Computed values

interstitial O near the interface of amorphous HfO2 on amorphous InGa3Zn2O8, 3.4 Å into the amorphous HfO2 from interface 2, bonded to 2 Hf + 1 O at charge +2, bonded to 3 Hf at charge -2 | DFT-HSE06 (remark: one site in one model; a metastable level; the defect moves or rebonds away from this site; its depth differs with its charge; this method missed its lab check) | trap level (-1/-2) below E_C of a-InGa3Zn2O8: 1.62 eV | ε(-1/-2) − E_VBM, a-HfO2: 1.15 eV | trap level (-1/-2) below E_C of a-HfO2: 4.40 eV